vdW-DF3-opt1 predicts that Hf5Pd (space group P4/mmm) has a theoretical electronic band gap of 0.00 eV.
SOGGA11-X gives Ba4Sr2Te3S3 (space group Cm, monoclinic) a theoretical electronic band gap of 4.14 eV.
revTPSS gives orthorhombic OsB2 a DOS near EF (about ±0.2 eV) of 0.201 states/eV per atom.
MACE-MPA-0 (machine-learned potential) predicts that Zr3Nb2WN6 (space group P3m1, trigonal) has a bulk modulus B of 272 GPa.